Simulation summary

[DFT-r2SCAN] cubic Hf3N4, point defect Ir_Hf, 1 in every 12 substituted: total spin magnetic moment of the cell = 1 Bohr magnetons, largest atomic spin magnetic moment = 0.411 Bohr magnetons
[DFT-HSE06] Fr2HCl [No. 166], neutral point defect Fr_i, supercell size: 28 atoms (remark: doubtful): total spin magnetic moment of the cell = 1 Bohr magnetons
[MS2] Sc3Al3N2O6 [No. 12], neutral point defect V_Sc (6-fold site), supercell size: 28 atoms (remark: doubtful: the moment doesn't fit the electron count, so bands are partly filled on this k-mesh): total spin magnetic moment of the cell = 2.082 Bohr magnetons, largest atomic spin magnetic moment = 0.570 Bohr magnetons
[DSH] MgZn5SeTe5 [P3m1], Au substituting for Mg, 1 in 4 (remark: doubtful): total spin magnetic moment of the cell = 0.500 Bohr magnetons, largest atomic spin magnetic moment = 0.040 Bohr magnetons
[DFT-HSE06] MnAu2Al [No. 194], neutral point defect O_i, supercell size: 32 atoms (remark: doubtful): total spin magnetic moment of the cell = 35.39 Bohr magnetons
[vdW-DF-cx] Cs2PtP2 [No. 63], neutral point defect V_Cs (14-fold site), supercell size: 30 atoms (remark: doubtful): total spin magnetic moment of the cell = 0.465 Bohr magnetons, largest atomic spin magnetic moment = 0.070 Bohr magnetons
[r2SCAN+D3(BJ)-ATM] defect wurtzite HC2N3, neutral point defect V_H, supercell size: 48 atoms: total spin magnetic moment of the cell = 1 Bohr magnetons, largest atomic spin magnetic moment = 0.489 Bohr magnetons
[mBJ] ZnTe [F-43m], Sn substituting for Te, 1 in 16 (remark: doubtful): total spin magnetic moment of the cell = 2 Bohr magnetons, largest atomic spin magnetic moment = 0.746 Bohr magnetons
[DFT-PBEsol] double perovskite Cs2NaFeCl6 [No. 225], neutral point defect V_Cl, supercell size: 30 atoms: total spin magnetic moment of the cell = 14 Bohr magnetons, largest atomic spin magnetic moment = 3.818 Bohr magnetons
[PBEsol+SOC] Nb3Ni5Sb5 [No. 5], neutral point defect Ni_Nb (site 2 of 2), supercell size: 26 atoms (remark: doubtful): total spin magnetic moment of the cell = 0.928 Bohr magnetons
[r2SCAN+rVV10] Sr2Cu2HfSe5 [No. 12], point defect Co_Cu, dopant: Co, 25%: total spin magnetic moment of the cell = 2 Bohr magnetons, largest atomic spin magnetic moment = 1.930 Bohr magnetons
[DFT-PBEsol] Y2VPO8 [I-4m2], F substituting for O (next to 1 P), 1 in 24: total spin magnetic moment of the cell = 1 Bohr magnetons, largest atomic spin magnetic moment = 0.333 Bohr magnetons